Calculated properties

Crystal & Symmetry & System & Method & Remark & Result \\
\hline
Sr$_{3}$Zn$_{4}$Ge$_{4}$(010) surface & Immm, No. 71 & Sr$_{3}$Zn$_{4}$Ge$_{4}$ termination above Sr$_{3}$Zn$_{4}$Ge$_{4}$ & DFT (r2SCAN) & - & WF 3.67 eV \\
ZnO (zinc(II) oxide) & - & Ga$_{Zn}$–Al$_{Zn}$ complex & hybrid DFT (HSE06) & shallow levels aren't counted & equilibrium charge state over the whole gap 2 e \\
C15 ZrCo2 & Fd-3m & (111) surface, ending in 3 Co over Zr & DFT (r2SCAN) & - & WF 4.79 eV \\
Ca$_{5}$(BO$_{3}$)$_{3}$F & Cm, No. 8 & point defect F$_{i}$ & hybrid DFT (HSE06) & further charges may be stable & ε(-/0) − E$_{v}$ 1.03 eV; E$_{c}$ − ε(-/0) 5.01 eV \\
Ga$_{7}$BN$_{8}$ & Cm, No. 8 & point defect Ga$_{N}$, Wyckoff position 4b at (0.08, 0.28, 0.53) & r2SCAN with HSE06 band edges & further charges may be stable & ε(3+/4+) − E$_{v}$ 1.06 eV; E$_{c}$ − ε(3+/4+) 2.33 eV; ε(2+/3+) − E$_{v}$ 1.32 eV; E$_{c}$ − ε(2+/3+) 2.08 eV; ε(+/2+) − E$_{v}$ 1.74 eV; E$_{c}$ − ε(+/2+) 1.66 eV \\
Cu$_{2}$Hg$_{0.25}$Fe$_{0.75}$SiS$_{4}$ & Pmn2$_{1}$, No. 31 & disordered solid solution & DFT (r2SCAN) & - & ΔE$_{mix}$ 2.9 meV per atom; alloy interaction parameter 0.125 eV per shared site; net spin magnetic moment per atom 0.00 μB per atom; crystallographic density D$_{x}$ 4.28 g cm⁻³; deviation from Vegard's law, (V − V$_{Vegard}$)/V$_{Vegard}$ 0.0 % \\
Ba$_{2}$Y$_{3}$Si$_{2}$O$_{8}$F$_{5}$(100) surface & Pba2, No. 32 & F termination above O, from the bulk band edges & hybrid DFT (HSE06) & - & E$_{vac}$ − E$_{VBM}$ 7.55 eV \\
delafossite YCuO2 & R-3m & Dy on Y's site & r2SCAN with HSE06 band edges & - & emission FWHM at 300 K for hole capture in charge state -2 0.54 eV \\